Computed values

According to DFT (PBE), InSc2Y3N6 (space group P3m1) (biaxial ε_∥ = -0.5%, (0001) plane) has a relative change in the (0001) interplanar spacing of 0.248 %.
According to DFT (PBEsol), Ag2PbAsI (space group P3m1) (-1.5% biaxial strain in the (0001) plane) has a relative change in the (0001) interplanar spacing of 1.738 %.
At the DFT (PBEsol) level, HfSiC2 (space group R3m) (biaxial ε_∥ = -3%, (0001) plane) shows a relative change in the (0001) interplanar spacing of 1.546 %.
At the PBE+D3(BJ) level, ZrHf2Se3Te3 (space group P3m1) (biaxial ε_∥ = +0.5%, (0001) plane) shows a relative change in the (0001) interplanar spacing of -0.200 %.
According to DFT (PBEsol), HfTi2CN2 (space group P3m1) (biaxial ε_∥ = +2.4%, (0001) plane) has a relative change in the (0001) interplanar spacing of -1.472 %.
At the rev-vdW-DF2 level, Ge2SbGaTe5 (space group P3m1) (biaxial ε_∥ = -3%, (0001) plane) shows a relative change in the (0001) interplanar spacing of 3.069 %.
According to DFT (PBEsol), Ti3Zr2N5 (space group R-3m) (biaxial ε_∥ = -1.5%, (0001) plane) has a relative change in the (0001) interplanar spacing of 1.263 %.
At the DFT (PBEsol) level, ZnMgSe2 (space group P3m1) (biaxial ε_∥ = -1.6%, (0001) plane) shows a relative change in the (0001) interplanar spacing of 1.218 %.